When a surface Ta atom (bonded to H and 10 Ta, and to Si of the adsorbate; 0.1 Å above the adsorbate-free surface's top heavy atom; one of 2 alike) beside the adsorbed product of the step SiH2Cl2 → SiH2Cl* + Cl* on bare Ta(110) (coverage 0.81 per nm²) is calculated with RPBE ΔSCF on r²SCAN+rVV10 geometries (remark: its lab check passed, but had no case like this; the product may have lower forms), the Ta 4f7/2 core-level binding energy (CLBE, Fermi-level reference, aligned to one measured peak) is 21.82 eV and the Ta 4f7/2 binding energy shift relative to the substrate peak is 0.26 eV.

When a surface Ta atom (bonded to 3 N, and to Cl and Mo of the adsorbate; level with the adsorbate-free surface's top heavy atom) beside reacted MoCl5 (split into Cl2Mo (on Ta) and 3 × Cl (on Ta)) on bare θ-TaN(0001), ending in Ta (coverage 1.12 per nm²) is calculated with PBEsol ΔSCF on r²SCAN+rVV10 geometries (remark: its lab check passed, but had no case like this; the surface is metastable, as it has a lower form; its calibration, in a metal, may not carry over; other products may be lower), the Ta 4f7/2 core-level binding energy (CLBE, Fermi-level reference, aligned to one measured peak) is 22.52 eV.

When a Ta atom (in C16H41N4Ta; bonded to 4 N, and to O of the surface) of reacted Ta(NtBu)(NEt2)3 (turned into C16H41N4Ta (with H2 from the slab, on O)) on amorphous Al2O3 with 7.2 OH per nm² (coverage 0.45 per nm²) is calculated with PBEsol ΔSCF on r²SCAN+rVV10 geometries (remark: its lab check passed, but had no case like this; one small patch, and a learned potential made the glass; the surface is metastable, as it has a lower form; its calibration, in a metal, may not carry over; other products may be lower; less sure for a transition metal in a compound), the Ta 4f7/2 binding energy (referenced to the vacuum level of the adsorbate-free surface, calibrated to one measured line) is 29.14 eV.

We ran HSE06 ΔSCF on r²SCAN+rVV10 geometries on a Ta atom (in C8H24N4Ta; bonded to 4 N, and to O of the surface) of the adsorbed product of the step O-H* + Ta(NMe2)5 → O-Ta(NMe2)4* + HNMe2 on OH-terminated anatase TiO₂(001) (4.7 terminal OH nm⁻²) (surface coverage 0.78 nm⁻²) (remark: its lab check passed, but had no case like this; the real surface's full reconstruction is left out; its calibration, in a metal, may not carry over; the product may have lower forms; less sure for a transition metal in a compound) and found that its Ta 4f7/2 binding energy (referenced to the vacuum level of the adsorbate-free surface, calibrated to one measured line) is 30.42 eV.